r²SCAN+U predicts that PbMgFe2O6 (R3) has a field gradient Vzz (Pb) of 14.2 ×10²¹ V/m², a field gradient's asymmetry (Pb) of 0.00, a field gradient Vzz (Mg) of 0.60 ×10²¹ V/m², a field gradient's asymmetry (Mg) of 0.00, a quadrupole coupling size (Mg) of 2.90 MHz and a highest NQR line (Mg) of 0.869 MHz.
r²SCAN+U predicts that CuRbCsF4 (Cmcm, orthorhombic) has a mean Bader basin volume (Cs) of 32.7 Å³, a mean Bader basin volume (Rb) of 25.8 Å³, a mean Bader basin volume (Cu) of 8.8 Å³ and a mean Bader basin volume (F) of 14.4 Å³.
r²SCAN+U+rVV10 gives PbFe2Cl8 (C2/m) an electron effective mass of 20.00 m_e.
r2SCAN meta-GGA gives RbAgYF5 (C2/c) a volume of 19 Å³/atom.
r2SCAN meta-GGA predicts that InScLa2O (P4/mmm, tetragonal) has a field gradient Vzz (O) of -0.54 ×10²¹ V/m², a field gradient's asymmetry (O) of 0.00, a quadrupole coupling size (O) of 0.337 MHz and a highest NQR line (O) of 0.101 MHz.
r²SCAN+rVV10 shifted to the HSE06 gap gives NpPbK2S4 (P2/m, monoclinic) a computed onset above band gap of 0.19 eV, an onset of direct absorption at 10 per μm of 3.64 eV, a direct absorption at 589 nm of 2.8 per μm and an efficiency of an ideal solar cell 0.5 μm thick by direct absorption of 20.0 %.
r2SCAN meta-GGA predicts that GaMnTi2 (P4/mmm, tetragonal) has a magnetic moment of 0.4 μB/atom.
r2SCAN meta-GGA predicts that YAg2Al3 (P6/mmm) has a wavelength (dip in reflectance) of 400 nm and a reflectance (dip in reflectance) of 55 %.
r2SCAN meta-GGA predicts that RuY2F2 (I4/mmm, tetragonal) has a plasma frequency of 2.63 eV, a rms Fermi velocity of 4.59 ×10⁵ m/s, a resistivity times mean free path of 34.1 ×10⁻¹⁶ Ω m², a lowest plasma frequency of 0.80 eV, a highest plasma frequency of 3.17 eV and a resistivity times mean free path along best axis of 23.6 ×10⁻¹⁶ Ω m².
r²SCAN+U gives MnSc2TiO6 (P21/c) a distance to the next valence band of its spin of 0.00 eV.
r2SCAN meta-GGA predicts that GaPdIrTi (I-4m2, tetragonal) has an interband ε2 (3 eV) of 22 and an interband ε2 (5 eV) of 11.
r2SCAN meta-GGA predicts that Sn6InSr2 (Immm, orthorhombic) has a nearest neighbours (Sn–Sn) of 2.91 Å, a nearest neighbours (In–Sn) of 3.00 Å and a nearest neighbours (Sr–Sn) of 3.45 Å.